{"formula": "CaGd2InN", "sg": "P4/mmm", "xc": "DFT-r2SCAN", "density [g/cm³]": 6.91, "energy above competing phases [meV/atom]": -3, "cohesive energy [eV/atom]": 4.50, "states at Fermi level [per eV per atom]": 0.09}
{"formula": "Cs2MgMnF6", "sg": "P-6m2", "xc": "r²SCAN+U", "density [g/cm³]": 4.61, "energy above competing phases [meV/atom]": 11}